An In atom (bonded to 4 O; 3.50 Å from the defect) at interstitial H (charge +1; as a hydroxyl; nearest metals Zn at 2.4 Å, Zn at 2.5 Å, In at 2.8 Å, Ga at 3.0 Å and In at 3.1 Å) in amorphous phase of In-Ga-Zn-O with 2:1:2 cation stoichiometry was studied in HSE06 on r2SCAN geometries (remark: such values missed their lab check, which had only other elements; a learned potential made the glass), where its quadrupole coupling constant C_Q of ¹¹⁵In equals -192 MHz.
A P dopant on an O site (P_O) in sapphire (Al2O3) (charge +1, atom: P with 1 O at 1.84 Å and 4 Al at 2.13 to 2.34 Å, part of the defect) was studied in DFT-r2SCAN, where its ground-state Bader charge of P equals -0.86 e.
gaseous Al2(C7H8NO)2(Me)4 (C7H8NO has SMILES CC([O-])c1ccccn1) (from the crystal with space group P2/c, 2 formula units per primitive cell, hypothetical packing copied from the Ga analogue) was studied in rev-vdW-DF2, where its molecular dipole moment equals 1.17 D, its average Al-N bond distance equals 2.146 Å, its average Al-O bond distance equals 1.921 Å and its average Al-C bond distance equals 1.994 Å.
Within r2SCAN+rVV10, a free-standing (201) film of 3 cation layers cut from antipolar orthorhombic (Pbca) HfO2 (indexed on a 10.0 × 5.2 × 5.0 Å cell, bare) (remark: not checked against measurements; the film left that phase as it relaxed, and what it became depends on the search) is found to have a cation sublattice layer spacing L1–L2 (L1 at the surface, both faces averaged) of 1.627 Å.
one Kr atom on free-standing pristine graphene was studied in r2SCAN+rVV10 (remark: bonds of the sheet break open), where its change in zero-point energy on going from the free gas to the transition state for passing through equals 0.031 eV.
Within binary-encounter-Bethe (BEB) theory on Hartree-Fock orbitals with an ωB97M-V threshold, gaseous Te(SiH3) (name: (silyl)tellurium) (remark: not checked against measurements) is found to have an electron-impact TICS at 70 eV of 9.60 Å², an electron-impact TICS at 100 eV of 8.71 Å², an electron-impact TICS at 200 eV of 6.24 Å², an electron-impact TICS at 500 eV of 3.38 Å² and an electron-impact TICS at 1000 eV of 1.99 Å².
The reaction C3H7O* → C3H6 + O* + H* at a full inhibitor layer of isopropanol (bound by iPrOH → C3H7O* + ½ H2; 3.8 per nm²) on clean (0001) surface of ruthenium (1.57 nm² cell) was studied in r2SCAN+rVV10 (remark: the saddle may be that of another motion), where its dTS(O–C) of the bond cleaved in the reaction equals 2.53 Å and its TS imaginary frequency (lower bound) equals 575 cm^-1.
Within PBE0-D3(BJ)//ωB97X-D3(BJ), gas-phase SnFCl fragmenting into SnCl and atomic fluorine (remark: not checked against measurements) is found to have a bond dissociation energy D_0 of 4.96 eV.
Within transition-state theory on r2SCAN+rVV10, the reaction [C5H12O2Si]H* + RuO4 → [C5H12O2Si]ORuO2(OH)* at a full inhibitor layer of trimethoxy(propyl)silane (bound by Si(nPr)(OMe)3 + H* → SiC5H13O2* + CH4O; 2.8 per nm²), less one molecule per cell, on amorphous SiO2 with 4.1 OH per nm² (1.45 nm² cell, gas at 10 Pa) (remark: not checked against measurements; one patch of a glass that a learned potential made; the slab has a lower form; with estimated vibrations) is found to have a log10 of the net rate per site in s⁻¹ at 150 °C, ignoring competing reactions of -2.6, a log10 of the net rate per site in s⁻¹ at 250 °C, ignoring competing reactions of -2.1 and a log10 of the net rate per site in s⁻¹ at 350 °C, ignoring competing reactions of -1.8.
the dissociation step *CHC(C)C → *CCC + *CH on the (111) facet of Ni was studied in optB88-vdW//rev-vdW-DF2 (remark: the same calculation in rev-vdW-DF2 missed its lab check), where its reaction barrier measured from the adsorbed reactant equals 0.57 eV.
Within LAK ΔSCF on r2SCAN geometries, a Zn atom (neighbours O at 1.88, 1.96, 1.99 and 2.03 Å; nearest metal Zn at 2.73 Å) in low-density non-crystalline InGaZnO4 (mass density 4.75 g/cm³) (defect-free, quenched sample 6) (remark: not checked against measurements; a learned potential made the glass) is found to have a XPS chemical shift ΔEb of the Zn 2p level relative to its mean in the defect-free film of -0.28 eV.
Al(CH3CH(CH2)CH3)2 adspecies on the (110) surface of Al/Rh-terminated RhAl was studied in RPBE//rev-vdW-DF2 (remark: the same calculation in rev-vdW-DF2 missed its lab check), where its ΔEf (vs. Al(s), CH4(g), H2(g)) equals 5.82 eV.
Within HSE06 (relaxed in HSE06), O_i in a-Ga-Zn-O (Ga:Zn = 1:5) (at a site where it rests at charge 0 as a peroxide ion, with O bonded to Zn at 2.03 Å, Zn at 2.04 Å, and O bonded to Zn at 1.90 Å, Zn at 2.16 Å) (remark: a learned potential made the glass; not checked against measurements, and a related check on crystals missed; one site in one model) is found to have a (1-/0) level's depth below the conduction band minimum of 1.33 eV, a (2-/1-) level's depth below the conduction band minimum of 1.45 eV, a (2-/0) level relative to the valence band maximum of 1.18 eV, a (1-/0) level relative to the valence band maximum of 1.24 eV and a (2-/1-) level relative to the valence band maximum of 1.11 eV.
Within ωB97M-V/C-PCM//B3LYP-D4, the aqueous cleavage of the Si-N bond of Si(NH2)3-N(SiH3)2 (a cluster model of silicon nitride) by HO2⁻ (keeping its O-O bond) (3 further explicit waters, etchant at 1 mol/L, associative path) (remark: this method missed its lab check; ωB97M-V's Si-N barriers are far below those from measured etch rates) is found to have a free energy of activation ΔG_act (25 °C, max. rise from reactants or any prior minimum) of 75.6 kJ mol⁻¹ and a log10 of the Eyring rate constant per bond (s⁻¹) at 25 °C and 1 M etchant of -0.5.
the gas-phase reaction Te(SH)2 → Te(SH) + SH was studied in a collision-limit estimate on ωB97M(2)//PBE0-D3(BJ) (remark: not checked against measurements), where its log10(k∞,max/s⁻¹) at 200 °C equals -6.6, its log10(k∞,max/s⁻¹) at 300 °C equals -2.4 and its log10(k∞,max/s⁻¹) at 400 °C equals 0.5.
P-doped SiGe (F-43m, 2.2×10²⁰ cm⁻³, 0.926% of Ge sites substituted) (ordered alloy, periodic array of neutral dopants, at the undoped r2SCAN lattice) was studied in DFT-r2SCAN (remark: not checked against measurements), where its direction-averaged linear strain of the lattice at zero stress equals -0.057 %, its linear lattice dilation per unit dopant density equals -2.64 Å^3 and its calculated Eg(strained) − Eg(unstrained) for the dopant-induced lattice strain alone equals -0.003 eV.